Relaxed structures from a DFT study of interstitial H in amorphous In-Si-Zn oxide (In:Si:Zn = 3:1:2)

They can include metastable forms and reference structures, such as a clean host or a free molecule. Learned potentials proposed many of the starting structures, and made any amorphous part.

A periodic cell (HIn30O85Si10Zn20, charge +1), relaxed in HSE06:
146
Lattice="12.1842 0 0 0 12.1842 0 0 0 12.1842" pbc="T T T"
O 9.333 4.059 0.048
Si 9.601 2.457 0.15
O 4.413 10.556 0.08
In 11.24 10.593 0.301
O 1.423 7.47 0.519
Si 2.911 10.958 0.61
In 7.907 5.624 0.66
O 9.177 10.887 0.677
O 2.989 0.4 0.752
O 9.225 7.803 0.833
In 1.943 3.828 0.92
In 11.445 7.406 1.019
O 0.189 0.104 1.083
O 3.849 2.96 1.07
O 0.194 4.87 1.146
O 5.959 6.532 1.098
Zn 4.89 4.688 1.204
O 3.788 8.029 1.311
In 5.992 11.278 1.34
O 9.254 1.878 1.626
O 3.052 5.541 1.553
O 6.247 1.57 1.728
Si 2.495 7.069 1.678
O 6.227 9.074 1.819
Si 5.288 7.75 1.93
In 8.369 9.319 1.933
O 11.694 9.328 1.938
O 2.445 10.415 2.093
Zn 9.224 0.042 2.307
Zn 11.899 1.566 2.423
O 8.597 5.211 2.501
In 3.397 1.328 2.653
O 1.629 2.585 2.651
O 6.02 4.096 2.786
O 7.596 11.238 2.803
In 0.574 10.907 2.899
Zn 9.132 3.419 3.018
Zn 11.828 4.802 3.019
O 11.125 6.649 3.012
O 4.771 11.679 3.01
Si 6.106 2.492 3.069
O 1.878 7.384 3.151
O 11.031 3.043 3.274
O 10.991 11.989 3.299
O 4.952 7.247 3.463
O 8.851 8.539 3.757
Zn 3.447 10.569 3.823
O 4.837 2.081 3.94
O 7.523 2.31 3.942
In 9.111 6.467 4.046
O 2.169 0.134 4.125
Zn 2.135 3.841 4.118
In 12.139 7.924 4.249
In 5.674 5.405 4.33
Zn 6.255 11.552 4.289
O 3.506 5.125 4.74
O 9.3 4.489 4.915
O 0.494 4.59 4.864
In 3.243 7.277 4.872
O 0.186 9.961 4.858
O 7.194 6.714 5.054
O 9.49 1.085 5.199
Zn 11.485 2.983 5.175
O 3.162 9.391 5.244
Si 8.005 1.589 5.356
In 7.754 9.001 5.416
In 10.828 11.633 5.376
Si 1.8 1.001 5.5
O 0.178 1.269 5.484
O 2.586 2.434 5.513
O 6.02 10.08 5.55
O 10.479 7.291 5.705
O 6.937 0.463 5.751
O 1.301 7.418 5.824
H 10.825 6.543 6.224
O 9.356 10.223 6.21
O 5.706 4.592 6.28
Si 9.022 4.079 6.423
O 8.015 2.769 6.527
Zn 1.097 5.565 6.462
In 3.854 3.772 6.562
In 1.313 9.376 6.67
O 4.473 7.4 6.833
O 1.999 0.177 6.865
In 4.583 9.497 6.942
O 10.47 3.465 6.958
In 6.566 6.401 7.078
O 8.476 5.273 7.331
O 7.73 8.206 7.36
Zn 9.966 8.453 7.386
O 11.136 11.873 7.487
Zn 6.471 11.996 7.549
O 2.616 5.111 7.631
O 11.781 5.544 7.717
Zn 9.229 11.494 7.702
Zn 0.287 1.049 7.816
O 5.708 1.535 8.027
O 11.86 9.014 7.965
O 2.82 9.86 7.977
Si 11.391 4.05 8.247
O 0.386 2.933 8.335
O 3.437 2.595 8.423
Zn 7.564 2.226 8.508
O 5.788 10.457 8.508
O 8.059 0.388 8.738
Zn 2.522 11.609 8.654
In 3.636 6.712 8.818
Zn 7.459 9.402 8.831
O 5.847 6.3 9.026
O 9.879 7.254 9.041
Si 4.538 1.619 9.097
O 9.268 10.241 9.297
In 11.48 10.587 9.317
In 8.753 5.389 9.413
O 1.759 7.575 9.439
O 7.389 3.78 9.492
In 2.099 3.9 9.452
O 10.364 4.081 9.499
In 11.984 6.969 9.467
O 0.862 12.162 9.488
O 3.969 0.206 9.665
In 5.649 4.554 10.221
O 0.586 5.046 10.151
O 3.678 5.047 10.256
O 4.312 8.156 10.319
Zn 5.26 10.915 10.435
O 5.046 2.32 10.517
Zn 6.132 7.629 10.652
O 7.35 9.134 10.747
In 8.624 11.723 10.786
O 7.823 6.431 10.943
In 9.302 8.184 10.904
O 10.801 11.939 10.866
O 11.296 9.157 10.976
In 2.466 8.484 11.135
In 0.372 0.954 11.284
O 8.616 1.666 11.308
O 1.779 2.576 11.255
O 10.913 6.567 11.389
In 11.346 4.529 11.517
O 6.599 12.025 11.586
Zn 3.531 1.796 11.71
O 1.876 10.391 11.685
In 6.665 2.048 11.939
O 11.192 2.403 11.975
O 6.378 4.128 12.151

A periodic cell (HIn30O85Si10Zn20, charge +1), relaxed in r2SCAN:
146
Lattice="12.1842 0 0 0 12.1842 0 0 0 12.1842" pbc="T T T"
O 9.33 4.049 0.075
O 4.398 10.507 0.095
Si 9.556 2.435 0.202
In 11.167 10.575 0.333
O 1.374 7.429 0.455
O 9.08 10.651 0.469
In 7.928 5.661 0.608
Si 2.891 10.911 0.586
O 2.934 0.356 0.712
In 1.934 3.804 0.796
O 5.917 6.658 0.803
O 9.146 7.723 0.798
O 3.825 2.901 0.917
In 11.404 7.371 0.948
O 0.167 0.063 1.069
Zn 4.841 4.657 1.065
O 0.192 4.87 1.101
O 3.73 8.034 1.218
In 5.994 11.332 1.314
O 3.055 5.518 1.466
Si 2.466 7.037 1.604
O 6.159 1.561 1.733
O 9.134 1.886 1.679
Si 5.254 7.778 1.8
O 6.193 9.109 1.801
In 8.347 9.319 1.912
O 11.666 9.273 1.981
O 2.433 10.37 2.077
Zn 11.883 1.576 2.322
O 8.438 5.213 2.512
In 3.345 1.314 2.575
O 1.593 2.591 2.573
O 5.921 4.118 2.672
Zn 9.141 0.266 2.808
O 7.605 11.254 2.807
In 0.58 10.912 2.896
Si 5.988 2.528 3.034
Zn 9.09 3.455 2.998
Zn 11.841 4.775 2.958
O 11.081 6.596 2.955
O 4.744 11.699 2.995
O 1.852 7.337 3.083
O 11.005 3.023 3.232
O 4.946 7.191 3.309
O 11.014 11.988 3.309
O 8.894 8.544 3.728
Zn 3.451 10.556 3.787
O 4.694 2.17 3.903
O 7.362 2.376 3.966
Zn 2.141 3.829 4.029
In 9.111 6.452 4.014
O 2.109 0.127 4.089
In 12.097 7.944 4.146
In 5.685 5.408 4.251
Zn 6.223 11.499 4.265
O 3.497 5.108 4.674
O 0.498 4.596 4.803
In 3.215 7.253 4.798
O 9.259 0.898 4.863
O 9.262 4.432 4.861
O 0.148 9.962 4.86
O 7.184 6.724 5.015
Zn 11.549 2.996 5.111
O 3.128 9.371 5.185
Si 7.861 1.544 5.303
In 7.731 8.948 5.373
In 10.808 11.601 5.388
Si 1.744 0.983 5.477
O 0.106 1.242 5.496
O 2.487 2.439 5.486
O 5.981 10.001 5.457
O 10.463 7.261 5.664
O 6.794 0.44 5.756
O 1.258 7.411 5.753
O 5.729 4.55 6.197
H 10.831 6.513 6.171
O 9.329 10.166 6.214
Si 9.017 4.011 6.374
Zn 1.085 5.57 6.409
O 8.075 2.65 6.514
In 3.838 3.769 6.478
In 1.277 9.355 6.645
O 1.957 0.14 6.836
O 4.457 7.363 6.756
O 10.488 3.416 6.883
In 4.548 9.473 6.878
In 6.551 6.348 7.046
O 8.482 5.219 7.272
O 7.724 8.142 7.332
Zn 9.943 8.398 7.347
O 11.038 11.871 7.495
O 2.599 5.125 7.574
Zn 6.425 11.936 7.585
O 11.789 5.498 7.697
Zn 9.158 11.354 7.736
Zn 0.255 1 7.812
O 5.715 1.486 8.025
O 11.82 8.982 7.954
O 2.795 9.837 7.954
Si 11.387 3.991 8.183
O 3.485 2.668 8.344
O 0.397 2.896 8.299
Zn 7.573 2.16 8.546
O 5.731 10.375 8.453
Zn 2.531 11.586 8.647
O 8.046 0.316 8.749
In 3.626 6.718 8.757
Zn 7.378 9.28 8.804
O 5.79 6.298 9.001
O 9.863 7.24 8.997
Si 4.518 1.635 9.062
In 11.455 10.54 9.333
O 7.395 3.777 9.415
In 2.096 3.903 9.4
In 8.778 5.374 9.365
O 1.753 7.567 9.364
O 9.198 10.106 9.371
O 0.825 12.1 9.448
O 10.377 4.017 9.455
In 11.965 6.938 9.453
O 3.813 0.332 9.704
In 5.622 4.511 10.155
O 0.626 5.058 10.199
O 3.649 5.09 10.257
O 4.321 8.291 10.3
O 5.052 2.367 10.459
Zn 5.29 10.209 10.504
O 7.075 9.13 10.715
Zn 6.051 7.45 10.828
In 8.552 11.704 10.808
O 7.833 6.452 10.864
In 9.248 8.234 10.869
O 10.759 11.91 10.853
O 11.321 9.095 11.009
In 2.4 8.472 11.086
O 1.735 2.526 11.166
In 0.336 0.908 11.254
O 8.606 1.673 11.309
O 10.833 6.506 11.33
In 11.327 4.471 11.484
Zn 3.485 1.648 11.565
O 6.572 12.056 11.604
O 1.838 10.375 11.659
In 6.615 2.03 11.93
O 11.17 2.349 12.086
O 6.388 4.144 12.103

A periodic cell (HIn30O85Si10Zn20, charge +1), relaxed in HSE06:
146
Lattice="12.1842 0 0 0 12.1842 0 0 0 12.1842" pbc="T T T"
O 9.328 4.061 0.108
O 4.413 10.493 0.109
Si 9.559 2.448 0.198
In 11.116 10.611 0.285
O 9.035 10.581 0.391
O 1.385 7.407 0.501
In 7.91 5.636 0.627
Si 2.905 10.894 0.591
O 2.942 0.335 0.727
In 1.952 3.746 0.837
O 5.925 6.633 0.839
O 9.175 7.71 0.773
O 3.838 2.865 0.927
In 11.402 7.414 0.942
O 0.132 0.077 1.04
O 0.211 4.796 1.034
Zn 4.841 4.635 1.1
O 3.742 8.003 1.242
In 6.012 11.307 1.316
O 3.047 5.488 1.496
Si 2.48 7.012 1.64
O 9.217 1.883 1.684
O 6.218 1.579 1.755
Si 5.267 7.761 1.822
O 6.21 9.086 1.798
In 8.359 9.293 1.896
O 11.624 9.319 1.887
O 2.426 10.362 2.079
Zn 11.903 1.552 2.409
O 8.475 5.215 2.521
In 3.375 1.295 2.585
O 1.626 2.568 2.6
O 5.936 4.124 2.699
Zn 9.138 0.278 2.822
In 0.555 10.861 2.847
O 7.626 11.235 2.789
Zn 11.852 4.772 2.918
O 11.116 6.612 2.936
Zn 9.135 3.46 3.025
O 4.767 11.688 2.987
Si 6.02 2.535 3.052
O 1.874 7.328 3.115
O 11.043 3.036 3.279
O 4.96 7.193 3.334
O 11.037 11.97 3.312
O 8.851 8.513 3.715
Zn 3.435 10.581 3.793
O 4.724 2.156 3.898
O 7.394 2.405 3.986
In 9.115 6.44 4.037
O 2.131 0.126 4.093
Zn 2.158 3.829 4.052
In 12.129 7.861 4.212
In 5.691 5.406 4.271
Zn 6.248 11.514 4.268
O 3.521 5.123 4.688
O 9.265 0.877 4.848
O 0.537 4.646 4.78
In 3.239 7.257 4.821
O 0.152 9.913 4.824
O 9.319 4.45 4.9
O 7.183 6.709 5.026
Zn 11.566 3.078 5.195
O 3.151 9.371 5.19
Si 7.899 1.567 5.316
In 7.712 8.938 5.362
In 10.818 11.59 5.37
Si 1.747 0.991 5.467
O 0.119 1.269 5.461
O 2.516 2.434 5.494
O 5.997 10.03 5.487
O 10.475 7.251 5.668
O 6.821 0.471 5.757
O 1.3 7.422 5.787
O 5.718 4.557 6.211
H 10.821 6.518 6.218
O 9.323 10.161 6.197
Si 9.112 4.035 6.427
Zn 1.069 5.576 6.435
O 8.167 2.654 6.526
In 3.839 3.784 6.481
In 1.281 9.379 6.62
O 1.934 0.141 6.824
O 4.453 7.373 6.787
In 4.542 9.474 6.883
O 10.572 3.511 6.965
In 6.547 6.335 7.057
O 8.465 5.227 7.279
O 7.691 8.14 7.31
Zn 9.914 8.417 7.333
O 11.048 11.863 7.456
O 2.6 5.121 7.579
O 11.708 5.628 7.633
Zn 6.422 11.938 7.582
Zn 9.163 11.381 7.712
Zn 0.221 1.042 7.778
O 2.773 9.84 7.943
O 5.713 1.469 8.038
O 11.83 8.99 7.957
O 3.528 2.688 8.337
O 0.426 2.905 8.259
Si 11.512 4.142 8.382
O 5.712 10.373 8.449
Zn 7.573 2.186 8.518
Zn 2.486 11.597 8.637
O 8.045 0.333 8.733
In 3.607 6.703 8.764
Zn 7.373 9.298 8.777
O 5.758 6.266 9.014
O 9.797 7.286 9.019
Si 4.52 1.63 9.065
O 9.169 10.139 9.342
In 11.425 10.569 9.313
O 7.332 3.791 9.4
In 2.111 3.853 9.384
In 8.726 5.377 9.357
In 11.907 7.052 9.369
O 0.781 12.117 9.447
O 10.271 4.019 9.463
O 1.735 7.467 9.463
O 3.768 0.354 9.691
O 0.348 4.848 9.786
In 5.572 4.481 10.162
O 3.595 5.064 10.261
O 4.298 8.251 10.317
O 5.041 2.345 10.471
Zn 5.269 10.133 10.504
O 7.064 9.091 10.683
Zn 6.058 7.412 10.804
In 8.526 11.736 10.783
O 10.715 11.938 10.829
O 7.848 6.437 10.893
In 9.218 8.27 10.873
O 11.285 9.14 10.958
In 2.398 8.434 11.129
In 0.295 0.934 11.238
O 1.728 2.544 11.17
O 8.574 1.694 11.337
O 10.981 6.537 11.303
In 11.291 4.494 11.45
Zn 3.462 1.615 11.558
O 6.577 12.069 11.632
O 1.875 10.343 11.657
In 6.596 2.032 11.949
O 11.146 2.381 11.991
O 6.36 4.141 12.099

A periodic cell (HIn30O85Si10Zn20, charge +1), relaxed in r2SCAN:
146
Lattice="12.1842 0 0 0 12.1842 0 0 0 12.1842" pbc="T T T"
O 9.386 4.142 0.003
O 4.378 10.532 0.062
Si 9.568 2.515 0.158
O 9.063 10.412 0.209
In 11.185 10.563 0.24
O 1.319 7.438 0.535
In 7.941 5.713 0.649
Si 2.867 10.915 0.565
O 2.914 0.363 0.692
In 1.953 3.797 0.84
O 5.905 6.694 0.802
O 9.117 7.696 0.843
O 3.837 2.916 0.903
O 0.151 0.058 1.019
Zn 4.84 4.696 1.062
O 0.202 4.839 1.128
In 11.365 7.406 1.243
O 3.695 8.043 1.227
In 5.965 11.362 1.281
O 3.049 5.53 1.486
O 9.094 1.971 1.625
O 6.127 1.6 1.74
Si 2.438 7.042 1.661
Si 5.228 7.807 1.806
O 6.147 9.152 1.785
In 8.311 9.351 1.876
O 11.555 9.374 1.936
O 2.42 10.39 2.068
Zn 11.914 1.563 2.304
O 8.475 5.225 2.537
In 3.354 1.28 2.567
O 1.609 2.555 2.583
O 5.901 4.173 2.672
O 7.651 11.315 2.702
Zn 9.15 0.381 2.824
In 0.547 10.874 2.89
Si 5.951 2.581 3.029
Zn 9.097 3.47 3.016
Zn 11.87 4.746 2.99
O 4.767 11.706 3.001
O 11.118 6.563 3.113
O 1.833 7.333 3.135
O 11.008 3.001 3.212
O 4.93 7.21 3.311
O 11.024 12.041 3.284
O 8.787 8.514 3.642
Zn 3.452 10.564 3.767
O 4.643 2.234 3.884
O 7.317 2.44 3.966
Zn 2.189 3.763 4.049
O 2.103 0.112 4.087
In 9.092 6.44 4.1
Zn 6.306 11.453 4.229
In 5.654 5.427 4.281
In 11.921 7.891 4.501
O 3.483 5.104 4.707
O 9.269 1.044 4.811
O 0.529 4.514 4.795
In 3.188 7.261 4.804
O 9.282 4.393 4.897
O 0.132 9.981 4.87
Zn 11.503 2.965 5.101
O 7.154 6.705 5.058
O 3.134 9.388 5.176
Si 7.839 1.601 5.285
In 7.838 8.953 5.393
O 6.042 9.983 5.444
In 10.782 11.663 5.358
Si 1.739 0.947 5.485
O 0.102 1.232 5.52
O 2.498 2.391 5.537
O 10.26 7.375 5.634
O 6.793 0.465 5.707
O 1.29 7.417 5.873
O 9.164 10.463 6.02
O 5.724 4.538 6.226
Zn 1.112 5.506 6.346
Si 9.026 4.002 6.414
O 8.034 2.67 6.533
In 3.843 3.751 6.506
In 1.328 9.466 6.622
O 1.928 0.046 6.818
O 4.484 7.366 6.754
In 4.582 9.477 6.833
O 10.465 3.328 6.926
In 6.574 6.33 7.067
O 8.517 5.211 7.334
Zn 9.891 7.933 7.39
O 7.809 8.12 7.36
O 11.051 11.813 7.492
Zn 6.435 11.941 7.527
O 2.599 5.123 7.585
O 11.823 5.384 7.626
Zn 9.136 11.341 7.694
Zn 0.256 0.951 7.822
O 11.835 8.898 7.893
O 2.85 9.842 7.95
O 5.695 1.469 8.018
Si 11.388 3.921 8.187
O 3.48 2.671 8.372
O 0.401 2.839 8.356
O 5.735 10.387 8.424
Zn 7.545 2.162 8.534
O 8.047 0.326 8.729
In 3.666 6.734 8.739
Zn 2.547 11.565 8.678
Zn 7.367 9.305 8.772
O 5.81 6.301 9.016
In 12.124 6.948 9.042
Si 4.518 1.634 9.076
O 9.977 7.134 9.165
O 1.838 7.613 9.342
O 9.177 10.099 9.332
In 11.424 10.482 9.264
O 7.383 3.765 9.437
In 2.091 3.932 9.411
O 0.827 12.052 9.449
O 10.424 4.008 9.49
In 8.788 5.323 9.453
O 3.805 0.341 9.73
In 5.61 4.51 10.168
O 0.636 5.19 10.154
O 3.649 5.112 10.263
O 4.309 8.273 10.34
O 5.065 2.372 10.464
Zn 5.224 10.154 10.461
O 7.016 9.131 10.678
In 8.55 11.762 10.752
O 10.752 11.901 10.799
O 7.86 6.498 10.887
Zn 6.039 7.433 10.861
In 9.137 8.384 10.94
O 11.322 9.036 10.931
In 0.321 0.921 11.22
O 1.715 2.568 11.164
H 11.335 7.362 11.152
In 2.387 8.408 11.151
O 8.626 1.739 11.267
In 11.424 4.5 11.469
Zn 3.475 1.67 11.559
O 10.911 6.578 11.575
O 6.611 12.117 11.623
O 1.816 10.337 11.659
In 6.639 2.067 11.951
O 11.18 2.381 12.059
O 6.406 4.182 12.113

A periodic cell (HIn30O85Si10Zn20, charge +1), relaxed in HSE06:
146
Lattice="12.1842 0 0 0 12.1842 0 0 0 12.1842" pbc="T T T"
O 9.391 4.143 0.005
Si 9.572 2.517 0.15
O 4.392 10.534 0.079
O 9.037 10.428 0.215
In 11.14 10.583 0.235
O 1.332 7.429 0.54
In 7.946 5.709 0.643
Si 2.877 10.902 0.576
O 2.915 0.346 0.707
In 1.961 3.766 0.841
O 5.923 6.693 0.8
O 9.123 7.712 0.828
O 3.838 2.891 0.898
O 0.125 0.058 1.004
Zn 4.845 4.669 1.067
O 0.219 4.796 1.116
In 11.368 7.439 1.248
O 3.707 8.022 1.221
In 5.973 11.361 1.289
O 3.054 5.509 1.461
O 9.136 1.968 1.622
O 6.153 1.615 1.74
Si 2.454 7.019 1.654
Si 5.237 7.795 1.803
O 6.148 9.142 1.781
In 8.296 9.341 1.867
O 11.545 9.398 1.912
O 2.408 10.389 2.076
Zn 11.924 1.564 2.33
O 8.503 5.235 2.519
In 3.361 1.272 2.566
O 1.627 2.545 2.586
O 5.907 4.178 2.687
O 7.651 11.304 2.7
Zn 9.146 0.378 2.824
In 0.535 10.863 2.877
Si 5.959 2.585 3.027
Zn 9.111 3.475 3.013
Zn 11.876 4.766 2.981
O 4.774 11.702 2.998
O 11.124 6.591 3.108
O 1.855 7.306 3.124
O 11.019 3.018 3.22
O 4.936 7.199 3.304
O 11.041 12.039 3.296
O 8.741 8.504 3.636
Zn 3.439 10.578 3.773
O 4.646 2.231 3.863
O 7.321 2.445 3.966
O 2.123 0.119 4.107
Zn 2.201 3.765 4.054
In 9.067 6.446 4.093
Zn 6.307 11.453 4.236
In 5.644 5.425 4.292
In 11.894 7.889 4.523
O 3.489 5.123 4.716
O 9.268 1.044 4.802
O 0.545 4.527 4.785
In 3.185 7.264 4.786
O 9.276 4.414 4.9
O 0.138 9.965 4.865
Zn 11.519 2.986 5.106
O 7.141 6.69 5.063
O 3.149 9.37 5.172
Si 7.846 1.607 5.281
In 7.851 8.968 5.401
In 10.789 11.67 5.357
Si 1.752 0.969 5.49
O 0.118 1.246 5.508
O 2.517 2.409 5.537
O 6.056 9.99 5.471
O 10.227 7.392 5.623
O 6.801 0.477 5.707
O 1.283 7.417 5.849
O 9.163 10.487 6.007
O 5.704 4.55 6.234
Zn 1.11 5.51 6.348
Si 9.03 4.016 6.413
O 8.05 2.676 6.526
In 3.834 3.774 6.521
In 1.323 9.432 6.621
O 1.938 0.105 6.84
O 4.477 7.368 6.779
In 4.578 9.465 6.831
O 10.471 3.359 6.926
In 6.563 6.333 7.067
O 8.509 5.215 7.338
O 7.805 8.116 7.35
Zn 9.873 7.881 7.403
O 11.064 11.809 7.479
Zn 6.42 11.939 7.529
O 2.593 5.127 7.593
O 11.82 5.404 7.628
Zn 9.155 11.356 7.695
Zn 0.262 0.956 7.823
O 11.854 8.893 7.913
O 2.838 9.861 7.915
O 5.677 1.46 8.02
Si 11.39 3.944 8.198
O 3.493 2.7 8.381
O 0.392 2.852 8.355
O 5.722 10.374 8.419
Zn 7.528 2.161 8.512
O 8.035 0.321 8.725
In 3.668 6.723 8.75
Zn 2.527 11.571 8.677
Zn 7.364 9.314 8.759
O 5.811 6.284 9.019
Si 4.51 1.644 9.079
In 12.129 6.942 9.059
O 9.988 7.121 9.184
O 9.169 10.105 9.328
In 11.412 10.477 9.266
O 7.374 3.764 9.426
In 2.088 3.93 9.417
O 1.842 7.591 9.369
O 10.414 4.023 9.487
In 8.778 5.311 9.451
O 0.801 12.041 9.463
O 3.772 0.37 9.728
O 0.609 5.159 10.126
In 5.607 4.492 10.16
O 3.654 5.097 10.245
O 4.306 8.251 10.349
O 5.073 2.363 10.466
Zn 5.226 10.106 10.473
O 7.024 9.103 10.665
In 8.539 11.772 10.748
O 10.729 11.9 10.789
O 7.881 6.484 10.889
Zn 6.047 7.41 10.862
In 9.127 8.387 10.937
O 11.285 9.054 10.939
In 0.298 0.921 11.215
O 1.71 2.556 11.165
H 11.315 7.405 11.163
In 2.398 8.39 11.165
O 8.61 1.746 11.279
In 11.421 4.51 11.475
Zn 3.46 1.641 11.551
O 10.96 6.596 11.597
O 6.621 12.122 11.645
O 1.851 10.313 11.661
In 6.634 2.067 11.953
O 11.17 2.388 12.012
O 6.402 4.179 12.101

A periodic cell (HIn30O85Si10Zn20, charge -1), relaxed in r2SCAN:
146
Lattice="12.1842 0 0 0 12.1842 0 0 0 12.1842" pbc="T T T"
O 9.333 4.042 0.113
O 4.394 10.494 0.064
Si 9.56 2.428 0.237
In 11.206 10.553 0.242
O 9.098 10.514 0.307
O 1.367 7.433 0.482
Si 2.901 10.906 0.595
O 2.981 0.35 0.726
In 7.939 5.681 0.652
In 1.95 3.8 0.796
O 9.12 7.685 0.783
O 3.838 2.912 0.912
O 5.917 6.644 0.851
O 0.195 0.043 1.044
In 11.395 7.374 1.009
Zn 4.848 4.686 1.06
O 0.223 4.843 1.158
O 3.718 8.028 1.225
In 5.971 11.343 1.304
O 3.057 5.52 1.47
Si 2.452 7.032 1.635
O 6.155 1.594 1.747
O 9.123 1.888 1.706
Si 5.244 7.783 1.816
O 6.167 9.123 1.774
In 8.328 9.322 1.848
O 11.621 9.311 1.903
O 2.452 10.384 2.094
Zn 11.919 1.564 2.32
In 3.361 1.308 2.593
O 1.62 2.583 2.588
O 8.461 5.207 2.551
O 5.904 4.157 2.673
O 7.643 11.27 2.722
Zn 9.161 0.285 2.841
In 0.561 10.855 2.877
Si 5.978 2.569 3.039
Zn 9.112 3.452 3.022
Zn 11.874 4.791 3.005
O 11.114 6.593 2.963
O 4.776 11.71 3.013
O 1.839 7.321 3.107
O 11.035 3.033 3.205
O 4.93 7.205 3.324
O 11.044 12.016 3.284
O 8.854 8.511 3.616
Zn 3.456 10.611 3.829
O 4.68 2.217 3.905
O 7.343 2.456 3.977
O 2.124 0.138 4.109
Zn 2.138 3.818 4.061
In 9.147 6.439 4.066
Zn 6.308 11.386 4.25
In 5.681 5.428 4.271
In 11.97 7.908 4.326
O 3.49 5.115 4.687
O 9.315 1.06 4.795
In 3.197 7.268 4.811
O 9.321 4.384 4.901
O 0.501 4.58 4.85
O 0.139 9.978 4.851
O 7.204 6.678 5.026
Zn 11.493 3.011 5.107
O 3.079 9.372 5.16
Si 7.883 1.593 5.278
O 6.069 9.816 5.316
In 7.914 8.945 5.38
In 10.821 11.678 5.376
Si 1.729 0.99 5.489
O 0.097 1.274 5.46
O 2.491 2.436 5.527
O 10.367 7.34 5.567
O 6.861 0.437 5.673
O 1.266 7.404 5.801
O 9.192 10.49 6.012
O 5.713 4.583 6.23
Si 9.037 4.009 6.418
O 8.077 2.656 6.533
In 3.821 3.812 6.499
Zn 0.983 5.6 6.462
H 4.449 11.588 6.507
In 1.268 9.368 6.651
O 1.865 0.131 6.85
O 4.473 7.431 6.762
In 4.55 9.596 6.793
O 10.497 3.407 6.956
In 6.579 6.401 7.039
O 8.496 5.208 7.324
Zn 10.067 7.909 7.345
O 7.882 8.116 7.332
Zn 5.901 11.961 7.288
O 11.007 11.893 7.498
O 2.577 5.155 7.591
Zn 9.046 11.396 7.665
Zn 0.248 0.973 7.858
O 11.851 5.453 7.878
O 11.789 8.931 7.903
O 5.733 1.528 8.045
O 2.779 9.784 7.977
Si 11.394 3.948 8.26
O 3.487 2.697 8.358
O 0.406 2.858 8.381
O 5.793 10.35 8.485
Zn 7.583 2.1 8.56
Zn 2.55 11.555 8.62
In 3.644 6.771 8.728
Zn 7.436 9.337 8.736
O 8.099 0.327 8.82
O 5.814 6.303 8.98
Si 4.52 1.659 9.068
O 9.896 7.134 9.113
In 11.398 10.514 9.241
O 9.213 10.099 9.333
O 7.403 3.725 9.443
In 2.109 3.939 9.422
In 8.788 5.304 9.431
O 1.769 7.552 9.424
O 10.407 3.964 9.547
O 0.839 12.042 9.452
In 12.002 6.923 9.615
O 3.808 0.347 9.676
In 5.647 4.522 10.154
O 3.688 5.117 10.242
O 4.341 8.272 10.316
O 0.72 5.057 10.392
O 5.048 2.375 10.472
Zn 5.321 10.188 10.457
O 7.114 9.092 10.685
Zn 6.08 7.441 10.773
In 8.555 11.715 10.761
O 10.774 11.906 10.821
O 7.811 6.406 10.885
In 9.222 8.273 10.878
O 11.349 9.05 10.92
In 2.44 8.463 11.131
In 0.342 0.892 11.233
O 1.748 2.498 11.174
O 8.619 1.671 11.344
O 10.849 6.471 11.423
Zn 3.497 1.645 11.572
In 11.343 4.448 11.564
O 6.577 12.075 11.623
O 1.831 10.36 11.691
In 6.625 2.04 11.937
O 11.175 2.324 12.131
O 6.397 4.148 12.11
